When neutral v_Mo in intermetallic Zr2MoCu (No. 225) (32-atom cell) is calculated with r2SCAN meta-GGA, the average outward displacement of the defect's nearest neighbors is -0.056 Å and the displacement d_max of the most displaced host atom is 0.063 Å.
We ran r2SCAN meta-GGA on neutral Zn_N in Sc3ZnN (scandium zinc nitride) (No. 74) (30-atom cell) and found that its average outward displacement of the defect's nearest neighbors is 0.232 Å and its displacement d_max of the most displaced host atom is 0.430 Å.
When neutral v_Sc in ScZnCrO4 (scandium zinc chromium oxide) (No. 74) (28-atom cell) is calculated with r2SCAN meta-GGA, the average outward displacement of the defect's nearest neighbors is 0.131 Å and the displacement d_max of the most displaced host atom is 0.187 Å.
We ran GGA-PBEsol on neutral v_Ni (next to 8 Mn and 4 Ni) in intermetallic Mn5PtNi6 (No. 47) (24-atom cell) and found that its average outward displacement of the defect's nearest neighbors is -0.024 Å and its displacement d_max of the most displaced host atom is 0.099 Å.
When a neutral Hf vacancy in Cu2HfBr6 (R-3) (36-atom cell) is calculated with r2SCAN+D3(BJ), the average outward displacement of the defect's nearest neighbors is 0.079 Å and the displacement d_max of the most displaced host atom is 1.210 Å.
When neutral Os_Rb in OsRb2F2Cl4 (No. 12) (36-atom cell) is calculated with r2SCAN meta-GGA, the average outward displacement of the defect's nearest neighbors is 0.104 Å and the displacement d_max of the most displaced host atom is 0.395 Å.
We ran r2SCAN meta-GGA on neutral v_Ta (site 1 of 3) in intermetallic HfTa5W6 (No. 12) (24-atom cell) and found that its average outward displacement of the defect's nearest neighbors is -0.071 Å and its displacement d_max of the most displaced host atom is 0.081 Å.
When neutral v_O (site 5 of 5) in K2N2O5 (No. 1) (54-atom cell) is calculated with r2SCAN meta-GGA, the average outward displacement of the defect's nearest neighbors is -0.697 Å and the displacement d_max of the most displaced host atom is 0.750 Å.
We ran r2SCAN meta-GGA on neutral Sc_Zn in intermetallic Sc2Zn2Sn (No. 127) (30-atom cell) and found that its average outward displacement of the defect's nearest neighbors is 0.100 Å and its displacement d_max of the most displaced host atom is 0.242 Å.
When neutral v_In in InGaAl2P4 (indium gallium aluminum phosphide) (No. 17) (32-atom cell) is calculated with r2SCAN meta-GGA, the average outward displacement of the defect's nearest neighbors is -0.049 Å and the displacement d_max of the most displaced host atom is 0.125 Å.
When neutral Pt_Sn in intermetallic MgPt6Sn (No. 123) (32-atom cell) is calculated with r2SCAN meta-GGA, the average outward displacement of the defect's nearest neighbors is -0.022 Å and the displacement d_max of the most displaced host atom is 0.029 Å.
When neutral Ni_Sn (9-fold site) in intermetallic Ca2NiSn2 (No. 12) (30-atom cell) is calculated with r2SCAN meta-GGA, the average outward displacement of the defect's nearest neighbors is -0.115 Å and the displacement d_max of the most displaced host atom is 0.164 Å.
We ran r2SCAN meta-GGA on neutral v_Ga in Ti3GaC (titanium gallium carbide) (No. 65) (30-atom cell) and found that its average outward displacement of the defect's nearest neighbors is 0.020 Å and its displacement d_max of the most displaced host atom is 0.201 Å.
We ran r2SCAN meta-GGA on neutral v_Hg in Ba2HgSb2 (barium mercury antimonide) (No. 36) (30-atom cell) and found that its average outward displacement of the defect's nearest neighbors is 0.097 Å and its displacement d_max of the most displaced host atom is 0.336 Å.
When neutral La_Mg in intermetallic Mg3La4 (No. 10) (28-atom cell) is calculated with GGA-PBEsol, the average outward displacement of the defect's nearest neighbors is 0.117 Å and the displacement d_max of the most displaced host atom is 0.121 Å.
When a neutral Ca-on-Au antisite (3-fold site) in Ca2Au3Sn2 (C2/m) (42-atom cell) is calculated with r2SCAN meta-GGA, the average outward displacement of the defect's nearest neighbors is -0.050 Å and the displacement d_max of the most displaced host atom is 0.398 Å.
When neutral Te_Sb in SbTe5 (No. 10) (48-atom cell) is calculated with r2SCAN meta-GGA, the average outward displacement of the defect's nearest neighbors is 0.084 Å and the displacement d_max of the most displaced host atom is 0.313 Å.
When neutral v_Sc in intermetallic Sc2HfRu3 (No. 123) (24-atom cell) is calculated with r2SCAN meta-GGA, the average outward displacement of the defect's nearest neighbors is -0.028 Å and the displacement d_max of the most displaced host atom is 0.077 Å.
When neutral v_Nb (site 3 of 7) in intermetallic Nb13W3 (No. 38) (32-atom cell) is calculated with r2SCAN meta-GGA (remark: doubtful: the result may have an error that comes from the set-up or the analysis), the average outward displacement of the defect's nearest neighbors is -0.040 Å.
When neutral v_N (site 2 of 6) in GaAl5N6 (gallium aluminum nitride) (No. 38) (48-atom cell) is calculated with r2SCAN meta-GGA, the average outward displacement of the defect's nearest neighbors is -0.012 Å and the displacement d_max of the most displaced host atom is 0.173 Å.
When a neutral At vacancy (site 3 of 3) in Li3LaAt6 (C2) (30-atom cell) is calculated with r2SCAN meta-GGA, the average outward displacement of the defect's nearest neighbors is 0.028 Å and the displacement d_max of the most displaced host atom is 0.351 Å.
We ran r2SCAN meta-GGA on neutral v_Sn (next to 3 Si and 1 Sn) in Sn3GeSi12 (No. 8) (32-atom cell) and found that its average outward displacement of the defect's nearest neighbors is -0.603 Å and its displacement d_max of the most displaced host atom is 1.965 Å.
We ran r2SCAN meta-GGA on neutral Ti_Bi in BiTi4N2S (No. 187) (32-atom cell) and found that its average outward displacement of the defect's nearest neighbors is -0.015 Å and its displacement d_max of the most displaced host atom is 0.066 Å.
We ran r2SCAN meta-GGA on neutral v_Cr in ZnCr2Te4 (zinc chromium telluride) (No. 227) (28-atom cell) and found that its average outward displacement of the defect's nearest neighbors is 0.001 Å and its displacement d_max of the most displaced host atom is 0.155 Å.